Calculated properties

Compound  Space group  Case  Method  Result
cubic Pb3ScSe4  #221  -  DFT-PBE  shear modulus (Hill average) 22.23 GPa; Young's modulus (Hill average) 58.25 GPa; highest zone-centre vibration of the computed cell 117.9 cm⁻¹; Poisson's ratio (Hill average) 0.310; longitudinal speed of sound in a polycrystal 3.326 km/s; transverse speed of sound in a polycrystal 1.744 km/s
tetragonal Al2CuNi  #123  on the lattice of RuCuAl2  DFT-r2SCAN  resistivity from phonons at 300 K (in the basal plane) 8.041 μΩ cm; resistivity from phonons at 300 K (along c) 8.815 μΩ cm; electron-phonon coupling constant λ 0.329; electrons' mean free path at 300 K 15.31 nm
SrPd2Ge2  I4/mmm  -  SevenNet-l3i5 (machine-learned potential)  volume 20 Å³/atom
LiC  Immm  +1.6% biaxial strain in the (001) plane, other dimensions held  DFT (LDA)  computed smallest direct gap 3.454 eV